[r2SCAN+rVV10] IrTe6Br3 (R-3c): first-neighbor distance r(Ir–Te) = 2.68 Å, first-neighbor distance r(Te–Br) = 2.93 Å